* gaseous TMDSO, name: 1,1,3,3-tetramethyldisiloxane: binary-encounter-Bethe (BEB) theory on Hartree-Fock orbitals with an ωB97M-V threshold (remark: not checked against measurements) total electron impact ionisation cross-section at 12 eV 0.266 Å², total electron impact ionisation cross-section at 15 eV 1.62 Å², total electron impact ionisation cross-section at 20 eV 6.09 Å², total electron impact ionisation cross-section at 30 eV 12.7 Å², total electron impact ionisation cross-section at 50 eV 18.1 Å², total electron impact ionisation cross-section at 70 eV 19.2 Å²